Simulation summary

## reaction Ni(CH2CHCH2)2* → Ni(CH2CHCH2)(CH2CHCH)* + H* on Ni-terminated δ-Ni2Si(100) (axes b < a < c) precovered with 6.7 CH3 per nm², 1.05 nm² cell
RPBE//rev-vdW-DF2 results
remark: the surface itself rearranges; the layer rearranges into a higher form than its reference, and a lower one may exist; getting through the layer probably has a higher barrier; the reactant is unbound in this method, so this means little
activation energy from the adsorbed reactant: 2.27 eV

## reaction Al(Me-amd)Cl* → Al(Me-amd)* + Cl* on Al-terminated NiAl(100), Me-amd: N,N'-dimethylacetamidinate
rev-vdW-DF2 results
remark: this method missed its lab check
activation energy from the adsorbed reactant: 0.79 eV